First-principles data

zinc-blende GaAs (F-43m), Ta on Ga's site
functional: DD-RSH-CAM
PL band width W(300 K) for electron capture by the +1 state: 0.19 eV

orthorhombic SiSe2, (110) surface, terminated by Se over Se and 2 Si, from the bulk band edges
functional: r2SCAN+rVV10
ionization potential (IP): 5.84 eV

Ag2FeSnSe4 (Pmn21), (110) surface, ending in Sn over Se
functional: r2SCAN+rVV10
E_CBM − ESS (lowest unoccupied surface state): 0.12 eV
mean tensile surface stress (τ11 + τ22)/2: 0.6 N/m

SrBi2O6 (P6_3/mcm, No. 193), (10-10) surface, terminated by a half layer of SrO2 over Bi, from the bulk band edges
functional: DFT (r2SCAN)
CBM depth below vacuum: 5.88 eV

V2O5 (C2/m, No. 12), Si_V
functional: r2SCAN+rVV10 with HSE06 band edges
(0/−) charge transition level above the VBM: 1.80 eV
(0/−) charge transition level below the CBM: 1.33 eV

MnFeAl2 (Pmmm), (010) surface, ending in half a plane of Al over MnFe
functional: DFT (r2SCAN)
surface energy γ: 2.25 J/m²

Ti4ON3 (Pm-3m), neutral N vacancy, N-rich
functional: DFT (r2SCAN)
formation energy before relaxation: 3.11 eV
change in total magnetic moment: 0.0 μB

β-SrCN2 (R-3m, No. 166), (01-12) surface, terminated by N over SrC
functional: DFT (r2SCAN)
filled surface-state position with respect to the VB maximum: 0.20 eV
mean tensile surface stress (τ11 + τ22)/2: -0.3 N/m

YCo4B4 (P4_2/nmc, No. 137), (001) surface, terminated by 2 Co over 2 B
functional: DFT (r2SCAN)
work function φ: 4.80 eV

Ga2Te5 (Cmc21), self-trapped hole
functional: r2SCAN+rVV10
remark: no self-trapped carrier was found
trapping energy E_trap: 0.00 eV

Ca2ZnSi2O7 (P-42_1m, No. 113), (110) surface, terminated by Ca over 2 O, from the bulk band edges
functional: DFT (r2SCAN)
CBM depth below vacuum: 1.50 eV

monoclinic HfO2 (P21/c), Sn on Hf's site next to Ta on Hf's site
functional: hybrid DFT (HSE06)
remark: some electrons of Sn_Hf–Ta_Hf(-2) may be the host's own
(−/2−) charge transition level above the VBM: 4.99 eV
(−/2−) charge transition level below the CBM: 0.70 eV

two-layer pseudowollastonite (CaSiO3), V_O, 8f site, fractional coordinates 0.23, 0.4, 0.39
functional: hybrid DFT (HSE06)
remark: further charges may be stable
(+/0) charge transition level above the VBM: 3.03 eV
(+/0) charge transition level below the CBM: 3.51 eV

Cu2Mg7O9 (P-1, No. 2), (12-2) surface, terminated by Cu2Mg7O9 over Cu2Mg7O9, from the bulk band edges
functional: hybrid DFT (HSE06)
ionization potential (IP): 5.33 eV

LaCuSe2 (P2_1/c, No. 14), neutral V_La, lanthanum-rich environment
functional: DFT (r2SCAN)
formation energy before relaxation: 7.47 eV

Sn2SiS4 (P2_1/c, No. 14), (010) surface, terminated by S over S and S, from the bulk band edges
functional: hybrid DFT (HSE06)
CBM depth below vacuum: 3.65 eV